First-principles data

| formula | space group | system | theory | remark | result | observed |
|---|---|---|---|---|---|---|
| tetragonal Ir8 Pd1 Pt1 | #83 | - | PET-OMat-S (machine-learned potential) | - | G_Hill 163.0 GPa; modulus of elasticity (Hill average) 414.7 GPa; max. Γ phonon freq. (computed cell) 195.0 cm⁻¹; E_mix (ref. Ir₄Pt and Ir₄Pd, both I4/m) -0.668 meV per atom; Voigt-Reuss-Hill Poisson ratio ν_VRH 0.272; isotropic aggregate VP 5.000 km/s | - |
| trigonal bismuth sulfochloride | #156 | - | RS-DDH+SOC | - | calculated band gap 1.9 eV | BiSCl (SbSI type, Pnma): band gap = 1.89 eV |
| CoAuCu | P3m1 | +3% biaxial strain in the (11-20) plane | GGA-PBEsol | without LO-TO splitting | highest phonon wavenumber at q = 0 (without LO–TO splitting) 225 cm⁻¹ | - |
| InGa6P7 | R3m | -1% biaxial strain in the (0001) plane | r²SCAN | - | lowest Γ-point phonon frequency excluding acoustic modes (imaginary reported as negative) 41.78 cm⁻¹ | - |
| trigonal C1 Ge3 Si2 | #156 | - | GGA-PBEsol | - | volume 18 Å^3/atom | - |
| orthorhombic ordered Si₀.₅Ge₀.₅Cl₂ | #31 | - | HSE06+D3 | - | volume 30 Å^3/atom | - |
| hexagonal Au2 Ba1 | #191 | - | PET-OMAD-S (machine-learned potential) | - | enthalpy of formation -0.6 eV per atom | - |
| rhombohedral Al5 As4 In2 P3 | #160 | +1% isotropic strain within the (0001) plane | GFN1-xTB (tight binding) | - | volume 23 Å^3/atom | - |
| tetragonal K2 P1 Rb1 S4 | #121 | - | SOGGA | - | hole conductivity effective mass (directional harmonic mean) 1.801 m0 | - |
| rhombohedral Au1 Br1 Rb2 | #166 | at the lattice parameters of Rb₂AuCl | HSE | - | calculated direct band gap 3.556 eV | - |
| Ga2InSbTe6 | Cm | - | r2SCAN+D3(BJ) | - | mean Ga-site bond distance (CN = 6) 3.025 Å | - |
| monoclinic Be1 Cd2 Mg1 Te4 | #8 | - | GGA-PBEsol | - | ε∞ (isotropic average) 7.668; polarization-averaged long-wavelength refractive index 2.769 | - |
| rhombohedral ordered SnGe₀.₅Si₀.₅O₃ | #146 | - | optB86b-vdW | doubtful: it includes the strain energy of another functional's geometry | enthalpy of formation -2.0 eV per atom | - |
| Rb2Li2TeSe | Imma | +2% uniaxial strain along [001], other dimensions held | GGA-PBEsol | - | lowest Γ-point phonon frequency excluding acoustic modes (imaginary reported as negative) 54.74 cm⁻¹; ε∞ (isotropic average) 4.392; polarization-averaged long-wavelength refractive index 2.096 | - |
| cubic Ge1 Rh1 Ta1 | #216 | - | DFT-LDA | - | G_Hill 78.40 GPa; modulus of elasticity (Hill average) 209.3 GPa; elastic stiffness coefficient c11 284.3 GPa; elastic stiffness coefficient c12 174.8 GPa; elastic stiffness coefficient c44 99.72 GPa | - |
| rhombohedral ordered Cd₀.₈Mg₀.₂S₀.₂Te₀.₈ | #160 | - | GGA-PBEsol | - | conduction-band effective mass 0.09 m0 | - |